Simulation summary

1. MgAm2VO6 (C2/m): r2SCAN+U unsigned on-site spin magnetic moment (Am, w/ SOC) 5.29 μ_B, unsigned on-site spin magnetic moment (V, w/ SOC) 0.84 μ_B, total spin moment (SOC included) 12.69 μB per formula unit
2. TiFePt6 (P4/mmm): r2SCAN unsigned on-site spin magnetic moment (Fe, w/ SOC) 3.62 μ_B
3. Cs2UCl4F2 (P-1): r2SCAN+U unsigned on-site spin magnetic moment (U, w/ SOC) 1.50 μ_B, total spin moment (SOC included) 1.89 μB per formula unit
4. Rb2NaUF8 (I-4m2): r2SCAN+U unsigned on-site spin magnetic moment (U, w/ SOC) 0.77 μ_B, total spin moment (SOC included) 0.90 μB per formula unit